Computed values

HSE06 + SOC run on cubic pyrochlore scandium pyrogermanate, valence-band holes finished: S (600 K, doping 1e+18 cm⁻³) = 834 μV/K, S (600 K, doping 1e+19 cm⁻³) = 635 μV/K, S (600 K, doping 1e+20 cm⁻³) = 437 μV/K, S (600 K, doping 1e+21 cm⁻³) = 240 μV/K
r2SCAN run on Ti5Al2C3 (R-3m) finished: λ = 0.18, percentage of the electron-phonon coupling constant λ from the three lowest branches = 13 %, T_c = 0.00 K, anisotropic superconducting transition temperature = 0.00 K, phonon-enhanced Sommerfeld coefficient = 8.4 mJ/(K² mol of formula units), total DOS at the Fermi level (both spins) = 0.30 per eV per atom